Rb3Nd2AcS6 (C2/m)
functional: r2SCAN+rVV10
valence-band separation Ev1 − Ev2: 0.00 eV

Tl3PbZn2F9 (P-3m1)
functional: DFT-r2SCAN
valence-band separation Ev1 − Ev2: 0.43 eV

LaPS4 (P21/m)
functional: r2SCAN+rVV10
valence-band separation Ev1 − Ev2: 0.00 eV

LiNbCoGa (F-43m)
functional: DFT-r2SCAN
valence-band separation Ev1 − Ev2: 1.24 eV

FeSi4As4 (P1)
functional: DFT-r2SCAN
valence-band separation Ev1 − Ev2: 0.04 eV

C12H12ClNO3 (P-1)
functional: r2SCAN+rVV10
valence-band separation Ev1 − Ev2: 0.11 eV

Mg2PdO4 (Cmmm)
functional: DFT-r2SCAN
valence-band separation Ev1 − Ev2: 0.40 eV

Li2Pb3Br8 (C2/m)
functional: r2SCAN+rVV10
valence-band separation Ev1 − Ev2: 0.07 eV

Ca3P2F (C2/c)
functional: DFT-r2SCAN
valence-band separation Ev1 − Ev2: 0.00 eV

Tl2CeF6 (Immm)
functional: DFT-r2SCAN
valence-band separation Ev1 − Ev2: 0.09 eV

YBO3 (yttrium borate) (Ama2)
functional: DFT-r2SCAN
valence-band separation Ev1 − Ev2: 0.18 eV

Tl3InBr4 (I4/mmm)
functional: r2SCAN+rVV10
valence-band separation Ev1 − Ev2: 0.66 eV

K2PdF4 (C2/m)
functional: DFT-r2SCAN
valence-band separation Ev1 − Ev2: 0.00 eV

RuAs3 (P-1)
functional: DFT-r2SCAN
valence-band separation Ev1 − Ev2: 0.07 eV

ordered Ga0.25Al0.75Sb (P-43m)
functional: r2SCAN+rVV10
valence-band separation Ev1 − Ev2: 0.00 eV

Nd2H2SeS (P-3m1)
functional: DFT-r2SCAN
valence-band separation Ev1 − Ev2: 0.24 eV

CaBiS2Cl (C2/m)
functional: r2SCAN+rVV10
valence-band separation Ev1 − Ev2: 0.28 eV

RbLa2CuSe3S (Cmcm)
functional: r2SCAN+rVV10
valence-band separation Ev1 − Ev2: 0.00 eV

Pb2TeSe (R-3m)
functional: r2SCAN+rVV10
valence-band separation Ev1 − Ev2: 0.90 eV

Na2CuSbS3 (P21/c)
functional: DFT-r2SCAN
valence-band separation Ev1 − Ev2: 0.00 eV

Na2SnGeCl6 (R3)
functional: r2SCAN+rVV10
valence-band separation Ev1 − Ev2: 0.64 eV

Sn3Se2S2 (C2/m)
functional: r2SCAN+rVV10
valence-band separation Ev1 − Ev2: 0.44 eV

C12H44Cl6N6O4 (P-1)
functional: r2SCAN+rVV10
valence-band separation Ev1 − Ev2: 0.00 eV

Sn2Se3 (tin sesquiselenide) (Pnma)
functional: r2SCAN+rVV10
valence-band separation Ev1 − Ev2: 0.00 eV

CaWON2 (P1)
functional: DFT-r2SCAN
valence-band separation Ev1 − Ev2: 0.15 eV

KOH (potassium hydroxide) (Cmc21)
functional: DFT-r2SCAN
valence-band separation Ev1 − Ev2: 0.17 eV

YAB (YAB)
functional: DFT-r2SCAN
valence-band separation Ev1 − Ev2: 0.02 eV

Zn2GeSiN4 (I-4)
functional: DFT-r2SCAN
valence-band separation Ev1 − Ev2: 0.10 eV

rhombohedral cadmium metastannate
functional: DFT-r2SCAN
valence-band separation Ev1 − Ev2: 0.00 eV

YSe2 (yttrium diselenide) (Immm)
functional: r2SCAN+rVV10
valence-band separation Ev1 − Ev2: 0.42 eV

Rb2ThI5Br (I4mm)
functional: r2SCAN+rVV10
valence-band separation Ev1 − Ev2: 0.00 eV

Ba2InNbO6 (barium indium niobate) (P4/mmm)
functional: DFT-r2SCAN
valence-band separation Ev1 − Ev2: 0.64 eV